DFT results

Formula  Symmetry  Method  Remark  ΔH_f [eV atom⁻¹]
ScGaN2  Imma, no. 74  PBEsol  -  -1.1
GeSi3C3Sn  P3m1  SCAN  doubtful: it includes the strain energy of another functional's geometry  0.3
HfV3Se8  P1, no. 1  PBE  -  -0.7
Cd5HgS6  P3m1, no. 156  PBE  doubtful: it includes the strain energy of another functional's geometry  -0.5
HfRhSi  P-62m, no. 189  SevenNet-0 (machine-learned potential)  -  -1.1
Cd2Sb2Te5  P-3m1, no. 164  PBE+D4  doubtful: it includes the strain energy of another functional's geometry  -0.2
WMoO6  Cmmm, no. 65  r²SCAN  -  -2.1
Nb2CuAl  Pmmm  r²SCAN  -  -0.2